Calculated properties

RuSi (#221), dissolved Al, rich limits set by the pure elements or spontaneous vacancies, ignoring other compounds
functional: RPBE on r2SCAN geometries
remark: the same calculation in r2SCAN missed its lab check; may not be converged with the cell's size; this route is in doubt
equilibrium activation energy for diffusion by the Ru vacancy mechanism, relative to its most stable site (Ru-rich limit): 7.59 eV
Si-rich equilibrium activation enthalpy of diffusion via V_Ru, with its most stable site as the zero of energy: 6.18 eV

Al3Ru2 (#139), dissolved Zn, rich limits set by the pure elements or spontaneous vacancies, ignoring other compounds
functional: r2SCAN meta-GGA
remark: this method missed its lab check; this route is in doubt
equilibrium activation energy for diffusion by the Ru vacancy mechanism, relative to its most stable site (Ru-rich limit): 7.21 eV
Ru-rich equilibrium activation enthalpy of diffusion via V_Al, with its most stable site as the zero of energy: 2.92 eV
Al-rich equilibrium activation enthalpy of diffusion via V_Ru, with its most stable site as the zero of energy: 3.69 eV
equilibrium activation energy for diffusion by the Al vacancy mechanism, relative to its most stable site (Al-rich limit): 5.77 eV